Computed values

amorphous 4:1:1 indium-gallium-zinc oxide, O atom (bonded to 1 In and 2 Ga; 3.38 Å from the defect) at interstitial H (charge -1; as a hydroxyl; nearest metals In at 2.4 Å, In at 2.4 Å, In at 2.5 Å, In at 2.9 Å and Ga at 3.0 Å) / r2SCAN (remark: not checked against measurements; a learned potential made the glass; metals trap two of the electrons, and in HSE06 such forms are almost never as stable as charge +1; includes a lasting rearrangement of the glass; without the cell's charged background, about 0.2 eV higher per unit of positive charge; with the core hole its sign may differ) / initial-state O 1s core-level shift (CLS) from the mean O binding energy in the defect-free film: 0.23 eV / initial-state chemical shift of the O 1s XPS binding energy from the same atom's defect-free value: -0.34 eV
amorphous In-Ga-Zn oxide (In:Ga:Zn = 1:4:1), O atom (bonded to 3 Ga; 2.74 Å from the defect) at an O vacancy holding two H (charge 0; as two H on metals; the missing O was bonded to 1 In and 2 Ga; nearest metals Ga at 2.1 Å, Ga at 2.4 Å, In at 2.5 Å, Ga at 2.9 Å and Ga at 3.3 Å) / r2SCAN (remark: not checked against measurements; a learned potential made the glass; with the core hole its sign may differ) / initial-state O 1s core-level shift (CLS) from the mean O binding energy in the defect-free film: -0.66 eV / initial-state chemical shift of the O 1s XPS binding energy from the same atom's defect-free value: 0.11 eV